First-principles data

With RPBE//r2SCAN+rVV10, we obtain for the etch step (*O)SiF3 + HF(g) + NH3(g) → *OH + NH3(g) + SiF4(g) (HF breaking the last Si-O back bond, with NH3 as the proton's relay; once the site has reacted with 1 HF) on α-quartz SiO₂(0001) with a geminal silanol density of 9.7 × 10^14 OH/cm² (A = 1.44 nm² per surface cell) (remark: not checked against measurements; a proton is already shared or passed in the adsorbed state) a total adsorption energy of both molecules before reaction, negative if bound of -0.67 eV.

With HSE06-D3(BJ)//r2SCAN+rVV10, we obtain for the etch step (*N)2SiF2 + HF(g) + H2O(g) → (*N)SiF3 + *NH + H2O(g) (HF breaking the Si-N back bond, with H2O as the proton's relay; once the site has reacted with 1 HF) on a-Si₃N₄ surface model with 4.3 NH₂ sites and 4.3 NH sites per nm² (fourfold-coordinated Si, initially 1.59/1.60 Å from its F neighbors and 1.71/1.73 Å from its N neighbors, 1.71 Å bond dissociates, 1.16 nm² simulation cell) (remark: not checked against measurements; a proton is already shared or passed in the adsorbed state; one patch of a glass that a learned potential made; one site of one small amorphous model; the surface is metastable, as it has a lower form) a total adsorption energy of the two co-adsorbed reactants (negative for exothermic adsorption) of -1.30 eV.